Calculated properties

We ran r2SCAN on an O atom (bonded to 2 In and 1 Zn; 3.52 Å from the defect) at an O vacancy holding one H (charge -1; as H on metal; the missing O was bonded to 3 In and 1 Zn; nearest metals Zn at 1.5 Å, Zn at 1.7 Å, Zn at 1.8 Å, Zn at 2.4 Å and Zn at 3.2 Å) in amorphous InGaZnO4 (remark: not checked against measurements; a learned potential made the glass; metals trap two of the electrons, and in HSE06 such forms are almost never as stable as charge +1; includes a lasting rearrangement of the glass; without the cell's charged background, about 0.2 eV higher per unit of positive charge; with the core hole its sign may differ) and found that its O 1s BE shift (initial state only) vs. mean O BE of the defect-free film is -0.46 eV and its initial-state oxygen 1s core-electron binding energy minus that of the same atom without the defect is 0.16 eV.